Computed values

According to r²SCAN+rVV10, RuCp2 adsorbed on bare Ti(0001) (intact molecule, surface coverage 0.84 nm^-2) (remark: partly dissociated, with a bond stretched by over 18%; may include a change of the slab's magnetic state; the slab's magnetism is unchecked; the slab's magnetism is probably much exaggerated) has a shortest Ru_ads–Ti_surf bond distance of 2.19 angstrom, a largest change in d(Ru–C) from the free to the adsorbed molecule of 2.455 angstrom, a maximum adsorption-induced C–C bond length change of 0.117 angstrom and a largest change in d(C–H) from the free to the adsorbed molecule of 0.021 angstrom.
At the harmonic transition-state theory on optB88-vdW//rev-vdW-DF2 level, the reaction Al(CH3CH(CH2)CH3)(iPr-amd)* → Al(iPr-amd)* + CH3CH(CH2)CH3* on Al/Cu-terminated θ-CuAl2(101) (iPr-amd: N,N'-diisopropylacetamidinate) (remark: the same calculation in rev-vdW-DF2 missed its lab check on barriers) shows a log10(k1/s⁻¹), forward step, T = 200 °C of 5.9, a log10(k1/s⁻¹), forward step, T = 300 °C of 7.3, a log10(k1/s⁻¹), forward step, T = 400 °C of 8.3 and a base-10 logarithm of the per-site reverse rate constant in s⁻¹ at 300 °C and unit coverages of 9.6.
At the DFT-r2SCAN level, an O atom (bonded to 1 In, 1 Ga and 2 Zn; 3.64 Å from the defect) at interstitial H (charge -1; as a hydroxyl; nearest metals Zn at 2.2 Å, Zn at 2.4 Å, Zn at 2.5 Å, In at 3.0 Å and In at 3.1 Å) in amorphous oxide with a metal composition of In:Ga:Zn = 3:2:1 (remark: not checked against measurements; a learned potential made the glass; the structure isn't a minimum in HSE06; it may ionize in a larger cell; metals trap two of the electrons, and in HSE06 such forms are almost never as stable as charge +1; without the cell's charged background, about 0.2 eV higher per unit of positive charge; with the core hole its sign may differ) shows an O 1s binding energy shift without final-state effects, relative to the O average in the defect-free film of 0.43 eV and an initial-state O 1s core-level binding energy shift relative to the same atom in the defect-free structure of 0.57 eV.
According to DFT-r2SCAN, Ca on Hf's site next to Ta on Hf's site in monoclinic HfO2 (P21/c) (in its lowest form at each charge) (remark: the supercell may bias an open shell's anisotropy; not checked against measurements) has an algebraically smallest eigenvalue of Pij, the elastic dipole tensor, in the -2 charge state with EF at the valence-band edge (positive if the crystal expands) of 4.7 eV, an intermediate principal value of the elastic dipole tensor (positive = expansive) for charge state -2, Fermi level at the VBM of 6.2 eV and a largest principal value of the elastic dipole tensor in charge state -2 with the Fermi level at the VBM (positive for lattice expansion) of 15.2 eV.
According to LAK on r²SCAN geometries, In2O3 (Ia-3) with Br on 1.04% of the O sites (4.8×10²⁰ cm⁻³) (periodic array of neutral dopants, at the undoped r2SCAN lattice, no spin-orbit coupling) (remark: not checked against measurements) has a free-electron density normalized to the dopant density (n/N_dop) of 1.
At the LAK on r²SCAN geometries level, an O atom (bonded to 4 Zn; 3.30 Å from the defect) at interstitial H (charge +1; as a hydroxyl; nearest metals Zn at 2.3 Å, Zn at 2.4 Å, Zn at 2.6 Å, Zn at 2.7 Å and Zn at 2.8 Å) in amorphous In-Zn oxide (In:Zn = 1:5) (remark: such values missed their lab check; a learned potential made the glass; includes a lasting rearrangement of the glass) shows a ¹⁷O NMR quadrupolar coupling parameter C_Q of -2.15 MHz.
At the CCSD(T)//ωB97X-D3(BJ) level, the abstraction reaction B(CH3)3 + CH3 → B(CH2)(CH3)2 + CH4 in the gas phase (remark: the same calculation in ωB97M-V missed its lab check on activation energies) shows a ΔH‡ (298 K, doublet path, vs. separated reactants) of 40.5 kJ mol⁻¹.
At the rev-vdW-DF2 level, HCOO on MeCp-covered Rh(111) (MeCp coverage 1.9 nm⁻²) (supercell area of 1.57 nm²) (remark: this method missed its lab check on clean surfaces) shows a formation energy E_f with respect to gaseous H2O, CH4 and H2 of 1.02 eV.
According to LAK on r²SCAN geometries, a Zn atom (bonded to 4 O at 1.89 to 2.02 Å) in amorphous oxide with a metal composition of In:Ga:Zn = 1:1:2 (pristine, quenched model 8) (remark: such values missed their lab check; a learned potential made the glass) has a ⁶⁷Zn C_Q of 19.6 MHz.
At the RPBE ΔSCF on r²SCAN+rVV10 geometries level, a C atom (in C12H31MoN4, which has no bond to the surface; bonded to 3 H and N; C-N 1.45 Å) of reacted Mo(NtBu)2(NMe2)2 (turned into C12H31MoN4 (with H from the slab, with no bond to the surface)) on 1 ML H(fcc)/Ru(0001) (coverage 0.63 × 10¹⁴ cm⁻²) (remark: not checked against measurements; other products may be lower; a charge-transfer final state, so the main line may lie higher) shows a core-level C 1s binding-energy shift (relative to C bonded to 3 H and N in gaseous Mo(NtBu)2(NMe2)2, after adding the adsorbate-free surface's work function) of 0.08 eV.
According to DFT-PBEsol, zinc oxide (#186) (wurtzite phase, under uniaxial compressive stress in the [2-1-10] direction) (remark: past the first instability in r2SCAN) has a compressive Cauchy stress at a compressive strain of 26% of 67.6 GPa, a compressive Cauchy stress at a compressive strain of 28% of 82.4 GPa and a compressive Cauchy stress at a compressive strain of 30% of 99.8 GPa.
At the r²SCAN on PBEsol geometries level, randomly placed Ti atoms on Mo sites in Mo (Im-3m) (12.0 per 100 lattice sites) shows an approximate percentage of the projected density of states at EF on Mo atoms of 87 % and an approximate percentage of the projected density of states at EF on Ti atoms of 13 %.
At the RPBE level, an ordinary Si–O bond near the interface between the SiO2 film and the polar surfaces of 4H-SiC (model no. 3) (0.2 Å into the amorphous SiO2 from interface 1, the Si face, (0001), of 4H-SiC against SiO2, total charge 0, reaction: Si-O + NH3 → Si-NH2 + H-O) (remark: one path at one site in one model; the bonds that change differ from those named; not checked against measurements) shows an EIS − E(site⁰) − E(NH3, gas) of 0.33 eV, an ETS relative to neutral site + NH3(g) of 2.19 eV and a FS energy referenced to the separated reactants, neutral site and gas-phase NH3 of 1.07 eV.
At the DFT-r2SCAN level, a Zn atom (bonded to 4 O; 3.57 Å from the defect) at an O vacancy holding two H (charge 0; as two H on metals; the missing O was bonded to 1 In and 3 Zn; nearest metals Zn at 1.8 Å, In at 1.8 Å, Zn at 2.2 Å, Zn at 2.7 Å and In at 3.2 Å) in amorphous In-Zn oxide (In:Zn = 1:2) (remark: not checked against measurements; a learned potential made the glass; with the core hole its sign may differ) shows a Zn 1s binding energy shift without final-state effects, relative to the Zn average in the defect-free film of 0.10 eV and an initial-state Zn 1s core-level binding energy shift relative to the same atom in the defect-free structure of -0.12 eV.
At the PBE0-D3(BJ)//ωB97X-D3(BJ) level, the pre-reaction complex of the gas-phase ligand exchange WH(CH3)5 + AlH3 → WH2(CH3)4 + AlH2(CH3) (in the singlet electronic state) (remark: not checked against measurements) shows a relative enthalpy at 298 K (vs. separated reactants) of -136.5 kJ mol⁻¹.
According to optB88-vdW//rev-vdW-DF2, SiCl4* on Ni/Si-terminated NiSi(111) bearing 0.6 pre-adsorbed 1,4-diisopropyl-1,4-diazabutadiene (iPr-dad) molecules per nm² (1.54 nm² cell, iPr-dad: 1,4-diisopropyl-1,4-diazabutadiene) (remark: the same calculation in rev-vdW-DF2 missed its lab check on clean surfaces; the clean surface's cell may differ in width) has a ΔE_ads relative to the clean surface (positive = weaker adsorption) of -0.14 eV.
At the DFT-r2SCAN level, a freestanding 1.12 nm (110) film of tungsten (#229) (slab of 5 atomic layers, ordered F adlayer (7 atoms/nm²) on the top surface) shows a separation of atomic planes 1 and 2 from the top after relaxation of 2.176 angstrom, a separation of atomic planes 2 and 3 from the top after relaxation of 2.251 angstrom and a separation of atomic planes 3 and 4 from the top after relaxation of 2.252 angstrom.
At the harmonic transition-state theory on r²SCAN+rVV10//rev-vdW-DF2 level, the dissociation of adsorbed Hf(NH2)F4 into adsorbed Hf(NH)F4 and H on the Hf/N-terminated HfN(100) surface (remark: the same calculation in rev-vdW-DF2 missed its lab check on barriers) shows a log10(k1/s⁻¹), forward step, T = 200 °C of 0.3, a log10(k1/s⁻¹), forward step, T = 300 °C of 2.5, a log10(k1/s⁻¹), forward step, T = 400 °C of 4.0 and a base-10 logarithm of the per-site reverse rate constant in s⁻¹ at 300 °C and unit coverages of -4.1.
According to r²SCAN on HSE06 geometries, Os(Zr) in monoclinic zirconia (#14) (charge 0, spin 1, about C1 symmetry, nucleus: Zr with 7 O at 2.04 to 2.31 Å, 3.41 Å from the atom with the most spin) (remark: hardly checked against measurements for such a metal; the isotropic part lacks core polarization; in a test radical the isotropic part was over 25% off the all-electron value) has a b(⁹¹Zr) (axial hf coupling, A∥ = a + 2b) of -0.55 MHz.
According to optB86b-vdW, a parallel bilayer of Sb2Te3 in AbCaB CaBcA stacking (stacking listed bottom to top, anions in uppercase) (remark: not checked against measurements; sensitive to the choice of valence shells) has an interlayer spacing d (between the facing atomic planes) of 2.755 angstrom.
According to r²SCAN with half a core hole, an O atom (neighbours Zn at 1.88 Å (which has 4 O), Zn at 1.97 Å (4 O), Zn at 2.01 Å (4 O), Zn at 2.06 Å (4 O)) in amorphous gallium zinc oxide with an atomic Ga:Zn ratio of 1:5 (no defects, quench #1, broadening = 1 eV, energy calibrated to expt. ZnO peak) (remark: such values missed their lab check; a learned potential made the glass) has an O K-edge absorption threshold (taken at a cross-section of 0.25 Mb) of 531.65 eV, an intensity-weighted mean energy of the O K-edge absorption (528–548 eV) of 538.94 eV, a 1st peak energy in O K-XANES (of 3 peaks) of 537.1 eV, an O K-edge absorption peak energy (2nd of 3 peaks) of 542.3 eV and an O K-edge XANES peak position (peak 3 of 3) of 545.0 eV.
According to RPBE, a S adatom on Pd(100) (remark: the same calculation in r2SCAN+rVV10 missed its lab check on barriers; the program warned about an electronic state; the slab's magnetism may be an artefact) has an adatom migration barrier for hopping in the most favourable direction of 1.152 eV.
According to ωB97X-D3(BJ), the protonolysis reaction NbCl2F3(g) + HCl(g) → NbCl3F2(g) + HF(g) has a newly formed Nb–Cl bond distance in product 1 of 2.26 angstrom, a Mayer's bond order for the new niobium-chlorine bond in the first-listed product of 1.11, a Hirshfeld charge of Nb in the first product of 0.87 e, a length of the new hydrogen–fluorine bond in the second reaction product of 0.93 angstrom and a Mayer bond order of the new H-F bond in the second product of 0.97.
According to B2GP-PLYP-D3(BJ)//ωB97X-D3(BJ), the gas-phase dissociative ionization e⁻ + NbF5(NMe3) → NbF5⁺ + NMe3 + 2 e⁻ (remark: not checked against measurements) has a thermodynamic threshold energy at 0 K of 14.63 eV.
According to LAK on r²SCAN geometries, InP (F-43m) with Ca replacing 3.12% of the In atoms (6.1×10²⁰ cm⁻³) (periodic dopant array, charge state q = 0, cell fixed to the undoped r2SCAN+rVV10 lattice, no SOC) (remark: not checked against measurements) has an energy shift of the top of the valence band on doping, with the cores of the host atoms lined up of 0.029 eV, an unfolded spectral weight of the valence band maximum of 96 %, a Ca character of the VBM of 1.7 %, a shift of the conduction band minimum on doping, referenced to the host atomic cores of 0.077 eV, a Bloch spectral weight of the CB edge of 94 % and a Ca character at the bottom of the conduction band of 0.1 %.
According to PBEsol on r²SCAN geometries, aluminum diffusing by the vacancy mechanism in titanium monosilicide (#62) (substituting for Si, with an Si vacancy partner, cell setting b < c < a) (remark: not checked against measurements) has a solute–vacancy binding energy (positive = attractive) of -0.02 eV.
According to harmonic transition-state theory on RPBE//rev-vdW-DF2, Ta(CH3O)4N* dissociation into Ta(CH3O)4* and N* on the N-terminated ε-TaN(10-11) surface (remark: the saddle has no imaginary mode on a rigid slab; the barrier may be too low, as DFT didn't follow the whole path) has a log10(k1/s⁻¹), forward step, T = 200 °C of 2.4, a log10(k1/s⁻¹), forward step, T = 300 °C of 4.2, a log10(k1/s⁻¹), forward step, T = 400 °C of 5.5 and a base-10 logarithm of the per-site reverse rate constant in s⁻¹ at 300 °C and unit coverages of 4.0.
According to DFT-r2SCAN, P(Ge)–B(Ge) in diamond-cubic germanium (#227) (at the measured lattice, charge 0, C3v symmetry, local vibrational mode: the 4th highest of 4) has an isotopic shift Δν in the harmonic approximation (¹⁰B relative to ¹¹B at the B atom of the defect) of 0.6 cm-1.
At the PBEsol on r²SCAN geometries level, Zr(W) in tungsten mononitride (#221) (remark: not checked against measurements) shows a solution energy of Zr relative to bulk Zr and bulk W of -0.71 eV.
According to DFT-PBEsol, a foreign Sn atom on the (111) crystal face of cobalt (#225) (unreconstructed (332) vicinal face, close-packed B ledges with triangular microfacets, 11.3 Å terraces, Sn(ad) in an hcp hollow on the terrace, one per 7.3 Å of ledge) has a height relative to the unrelaxed terrace of 2.06 angstrom and a d_min(Sn-Co) of 2.56 angstrom.
According to PBEsol on HSE06 geometries, V(N)–Hf(Si) in beta-silicon nitride (#176) (charge 0, spin 1/2, on the N site with 3 Si at a mean 1.73 Å, about Cs symmetry, nucleus: Si with 3 N at 1.75 Å, 2.76 Å from the atom with the most spin) has a spin density integrated over the atom's Voronoi cell of 0.191 electrons.
At the r²SCAN+rVV10 level, Ru(EtCp)2 adsorbed on amorphous Al2O3 with 7.2 F per nm² (intact molecule, surface coverage 0.45 nm^-2) (remark: one small patch, and a learned potential made the glass; the surface is metastable, as it has a lower form) shows a shortest C_ads–Al_surf bond distance of 2.30 angstrom, a maximum adsorption-induced C–C bond length change of 0.036 angstrom and a largest change in d(Ru–C) from the free to the adsorbed molecule of -0.032 angstrom.